Simulation summary

Calculations on CaCoO2 (P4/mmm) (-1.6% uniaxial strain along [100]) with PBE yield a volume per atom of 11.7 Å^3/atom.
Calculations on AlBa3BiCa3O2 (#115) with SevenNet-0 (machine-learned potential) yield a formation energy from the elements of -1.39 eV/atom.
With HSE06, we obtain for Cu2ZnSnSSe3 (Cm) (+3% biaxial strain in the (001) plane) a calculated band gap of 0.55 eV. As measured, Cu2ZnSn(S0.25Se0.75)4 (alloy, kesterite, I-4) has an optical gap of 1.1 eV (film, solar cell absorber, S/(S+Se) ratio by EDS, external quantum efficiency).
Calculations on HgNa2Sn (#216) with PBE yield an electronic density of states near the Fermi level (within about 0.2 eV) of 0.157 states/eV per atom and a mean carrier speed at the Fermi energy of 8.044 10⁵ m/s.
Calculations on CrB-type calcium monosilicide (#63) (-1% uniaxial strain along [010]) with AM05 yield a calculated band gap of 0.00 eV.
Calculations on titanium disulphide (#164) (-2.4% uniaxial strain along [1-100]) with PBE+D3(BJ) yield an electronic density of states near the Fermi level (within about 0.2 eV) of 0.192 states/eV per atom, a mean carrier speed at the Fermi energy of 3.631 10⁵ m/s, an E_strain of 4.611 meV/atom and an applied uniaxial stress (σ > 0 for tension) of -3.468 GPa.
Calculations on MgHgZn2S4 (P3m1) with PBE (remark: without LO-TO splitting) yield an ω_max(Γ) of 368 1/cm.
With PBEsol, we obtain for HfZr3O8 (P-42m) (-3% biaxial strain in the (110) plane, other dimensions held) (remark: doubtful) a maximum first-shell Hf–neighbour separation r_max of 2.043 Å.
With PBEsol, we obtain for AlCu2InTe4 (#82) a volume per atom of 28.2 Å^3/atom.
With PBEsol, we obtain for AsF5InO (#12) a formation energy from the elements of -2.00 eV/atom.
Calculations on AlCu2InO4 (#187) (at 2 GPa) with PBEsol yield a cell length a of 3.049 Å, a c-axis lattice parameter of 23.05 Å, a theoretical density of 5.956 g/cm^3, an average distance from each atom to its closest neighbor of 1.888 Å, a shortest center-to-vertex distance in the In coordination polyhedron of 2.126 Å and a maximum first-shell In–neighbour separation r_max of 2.126 Å.
With PBEsol, we obtain for CdHgTe2 (#156) (+0.5% uniaxial strain along [11-20]) a mean strain normal to the load axis of -0.180 %.